Simulation summary

| compound | space group | system | functional | result |
|---|---|---|---|---|
| copper(II) telluride (CuTe) | F-43m, No. 216 | - | PBE | near-Fermi-level density of states (DOS, window half-width ≈ 0.2 eV) 0.782 states/eV per atom; average Fermi velocity 5.954 10⁵ m/s; G<sub>H</sub> 7.40 GPa; E<sub>VRH</sub> 21.26 GPa; c<sub>11</sub> 60.25 GPa; c<sub>12</sub> 52.96 GPa |
| VSnS4 | P2/m | - | PBE | near-Fermi-level density of states (DOS, window half-width ≈ 0.2 eV) 0.453 states/eV per atom; spin polarisation in the vicinity of the Fermi level 61.75 %; maximum spin magnetic moment on a single atom 1.063 μB |
| PbRuO3 | Pm-3m | - | r2SCAN | near-Fermi-level density of states (DOS, window half-width ≈ 0.2 eV) 0.273 states/eV per atom; spin polarisation in the vicinity of the Fermi level -53.04 %; maximum spin magnetic moment on a single atom 1.177 μB |
| HfWN | P31m | +2.4% biaxial strain in the (11-20) plane | LDA | near-Fermi-level density of states (DOS, window half-width ≈ 0.2 eV) 0.300 states/eV per atom; strain energy per atom 24.39 meV per atom; average in-plane normal stress (+ tensile, − compressive) 12.17 GPa |